DFT results

Formula	System	Theory	Remark	Result
amorphous SiO2 surface with an OH density of 4.1 nm⁻²	reaction [C8H11O2Si]* + Ru(tmm)(CO)3 → [C8H11O2Si]Ru(tmm)(CO)2* + CO (Ru(tmm)(CO)3 = tricarbonyl(trimethylenemethane)ruthenium) at a full inhibitor layer of trimethoxy(phenyl)silane (bound by SiPh(OMe)3 + H* → SiC8H11O2* + CH4O; 2.1 per nm²), 1.45 nm² periodic slab, gas held at 10 Pa	transition-state theory on HSE06-D3(BJ)//r2SCAN+rVV10	not checked against measurements; an unconfirmed saddle; one patch of a glass that a learned potential made; the slab has a lower form; with estimated vibrations	Arrhenius activation energy referenced to the adsorbed state at 250 °C 1.83 eV; base-10 logarithm of the unimolecular rate constant from the adsorbed state in s⁻¹ at 250 °C -5.7; log10(k_−1/s⁻¹) for the reverse step at 250 °C 10.3; log10 of the reaction probability per surface collision at 250 °C -17.7
β-Si3N4(0001) with 6.0 OH/nm² and 6.0 NH/nm²	reaction C3H9Si* + H2 → C3H10Si + H* at a full inhibitor layer of (dimethylamino)trimethylsilane (bound by SiMe3(NMe2) + H* → SiC3H9* + C2H7N; 2.0 per nm²), 1.50 nm² periodic slab, gas held at 10 Pa	transition-state theory on r2SCAN+rVV10	this method missed its lab check on layers' densities and losses; the slab has a lower form	Arrhenius activation energy referenced to the adsorbed state at 250 °C 2.60 eV; log10 of the pre-exponential factor for the reaction from the adsorbed state in s⁻¹ at 250 °C 9.4; base-10 logarithm of the unimolecular rate constant from the adsorbed state in s⁻¹ at 250 °C -15.6; log10(k_−1/s⁻¹) for the reverse step at 250 °C -2.5; −kB d ln k_des/d(1/T) of the gaseous product at 250 °C 0.33 eV; log10 of the prefactor of desorption of the gaseous product in s⁻¹ at 250 °C 15.8
amorphous HfO2 surface with an OH density of 6.7 nm⁻²	reaction O-H* + Ru(EtCp)2 → O-Ru(EtCp)* + EtCpH (Ru(EtCp)2 = bis(ethylcyclopentadienyl)ruthenium) at a full inhibitor layer of 3-hexyne (bound by hexyne + H* → C6H11*; 2.5 per nm²), less one molecule per cell,, 1.19 nm² periodic slab, gas held at 10 Pa	transition-state theory on optB88-vdW//r2SCAN+rVV10	not checked against measurements; crowded by its periodic images; from a constrained structure, not a true saddle; one patch of a glass that a learned potential made; with estimated vibrations	Arrhenius activation energy referenced to the adsorbed state at 250 °C 2.18 eV; base-10 logarithm of the unimolecular rate constant from the adsorbed state in s⁻¹ at 250 °C -8.5
amorphous Al2O3 surface with an OH density of 7.2 nm⁻²	reaction O-H* + Ru(EtCp)2 → O-Ru(EtCp)* + EtCpH (Ru(EtCp)2 = bis(ethylcyclopentadienyl)ruthenium) at a full inhibitor layer of ethanol (bound by EtOH + OH* → C2H5O* + H2O; 5.4 per nm²), 1.11 nm² periodic slab, gas held at 10 Pa	transition-state theory on optB88-vdW//r2SCAN+rVV10	not checked against measurements; a higher saddle may lie on the way; from a constrained structure, not a true saddle; one patch of a glass that a learned potential made; the slab has a lower form; with estimated vibrations	Arrhenius activation energy referenced to the adsorbed state at 250 °C 4.35 eV; base-10 logarithm of the unimolecular rate constant from the adsorbed state in s⁻¹ at 250 °C -30.0; log10 of the reaction probability per surface collision at 250 °C -39.7
bare tungsten(110)	reaction HfCl4 → HfCl3* + Cl* at a full inhibitor layer of 3-hexyne (bound by hexyne → C6H9* + ½ H2; 3.4 per nm²), 1.48 nm² periodic slab, gas held at 10 Pa	transition-state theory on r2SCAN+rVV10	not checked against measurements; the top may be a constrained point on the way into the layer; with estimated vibrations	Arrhenius activation energy referenced to the adsorbed state at 250 °C 1.49 eV; log10 of the pre-exponential factor for the reaction from the adsorbed state in s⁻¹ at 250 °C 11.3; base-10 logarithm of the unimolecular rate constant from the adsorbed state in s⁻¹ at 250 °C -3.1; log10(k_−1/s⁻¹) for the reverse step at 250 °C 9.4; lg(rf / s⁻¹) per site, reverse reaction excluded, T = 250 °C -11.9
clean TiN(100)	reaction Mo(cht)(CO)3 → C10H7MoO3* + H* (by C-H scission, on the surface's metal atoms; Mo(cht)(CO)3 = tricarbonyl(cycloheptatriene)molybdenum) at a full inhibitor layer of acetic acid (bound by AcOH → C2H3O2* + ½ H2; 5.6 per nm²), 1.78 nm² periodic slab, gas held at 10 Pa	transition-state theory on optB88-vdW//r2SCAN+rVV10	not checked against measurements; from a constrained structure, not a true saddle; with estimated vibrations	Arrhenius activation energy referenced to the adsorbed state at 250 °C 3.91 eV; base-10 logarithm of the unimolecular rate constant from the adsorbed state in s⁻¹ at 250 °C -26.9; log10 of the reaction probability per surface collision at 250 °C -38.7
bare copper(111)	reaction Mo(cht)(CO)3 → C10H7MoO3* + H* (by C-H scission; Mo(cht)(CO)3 = tricarbonyl(cycloheptatriene)molybdenum), 0.88 nm² periodic slab, gas held at 10 Pa	transition-state theory on rev-vdW-DF2//r2SCAN+rVV10	this method missed its lab check on sticking probabilities; crowded by its periodic images; the adsorbed molecule has a nearly broken bond	Arrhenius activation energy referenced to the adsorbed state at 250 °C 0.61 eV; base-10 logarithm of the unimolecular rate constant from the adsorbed state in s⁻¹ at 250 °C 7.5